Compound, Space group, Case, Functional, Remark, Result
C2 In2 Ta1 Ti3, P3m1, "W atom occupying a Ta lattice site, 1 in every 4 substituted", r2SCAN meta-GGA, -, density of states within about 0.4 eV of the Fermi level 0.336 states/eV per atom
Cd1 Cu3 Ga1 Mg1, P6_3mc, -, SevenNet-l3i5 (machine-learned potential), -, formation energy -0.16 eV per atom
C1 Nb2 S1 Te1, P3m1, -, rVV10, -, formation energy -0.74 eV per atom
Ag1 Hg2 In1 S4(010) slab, Cm, film thickness 6.2 Å, HSE06 hybrid DFT, -, ionization energy 6.10 eV
Mg3 Nb6 O11, P-3m1, "Er atom occupying a Nb lattice site, 1 in every 12 substituted", r2SCAN meta-GGA, doubtful, net spin moment of the cell 1.25 μB; largest spin moment on one atom 2.816 μB
Mo3 Nb12 Ta1, Amm2, -, PET-OMAD-S (machine-learned potential), -, transverse speed of sound in a polycrystal 1.857 km/s; elastic Debye temperature 243.4 K
Mg2 Mo3 O8, P6_3mc, "Ge atom occupying an O lattice site (next to 2 Mg and 2 Mo), 1 in every 16 substituted", WC, doubtful: it includes the strain energy of another functional's geometry, substitution energy 6.01 eV
Co3Se4O10Cl2, C2/m, "In substituting for Co (site 1 of 2), 1 in 6", r2SCAN meta-GGA, -, computed gap between filled and empty levels 0.000 eV
As2 Hf1 Ni1(100) slab, P4/nmm, film thickness 7.6 Å, DFT-LDA, -, density of states within about 0.2 eV of the Fermi level 0.734 states/eV per atom
Ag2 As1 Na1 O4(100) slab, I-42m, film thickness 7.4 Å, r2SCAN meta-GGA, -, ionization energy 5.91 eV
Br5 Cs2 I1 Ti1, I4mm, "neutral Cs vacancy defect, 36 atoms/cell", r2SCAN meta-GGA, -, computed widest gap near the Fermi level 1.495 eV; computed gap between filled and empty levels 0.000 eV
Ga1 Ge1 Ru4 Zn2, P4/mmm, "Al atom occupying a Ge lattice site, 1 in every 4 substituted", DFT (PBEsol), -, density of states within about 0.4 eV of the Fermi level 1.013 states/eV per atom